F-doped β-Ga2O3 (C2/m, 1.11% of O sites substituted, 6.3×10²⁰ cm⁻³), periodic neutral impurity centers of C_s symmetry, first shell of 3 Ga with 1 in tetrahedral coordination, pristine r2SCAN lattice vectors, non-SOC calculation
functional: TASK on r2SCAN geometries
remark: the same calculation in HSE06 missed its lab check; another form is close in energy, and other methods may prefer it
theoretical change in E_g on adding as many electrons to the undoped host in jellium: -0.024 eV
increase in the optical gap ΔE_g,opt (undoped host, equal electron density in jellium): 0.761 eV
optical mass of the pristine host at the same free-electron density with compensating jellium: 0.405 m_0
bare free-carrier plasmon energy of the impurity-free host with the same number of added electrons in jellium: 1.47 eV